Calculations on the C-In pair (C_O–In_Hf) in baddeleyite-type hafnium(IV) oxide (charge 0, spin 1/2, on the O site with 3 Hf at a mean 2.08 Å, about C1 symmetry, nucleus: O with 1 C at 1.45 Å and 2 Hf at 2.13 to 2.15 Å, 1.45 Å from the atom with the most spin) with PBEsol on HSE06 geometries yield a Fermi contact hyperfine coupling a_iso of ¹⁷O of -2.77 MHz, an A_dip(¹⁷O) (A∥ = A_iso + 2A_dip) of -12.1 MHz, a ¹⁷O quadrupole coupling constant of -7.55 MHz and a net spin within the atom's Voronoi cell of 0.075 electrons.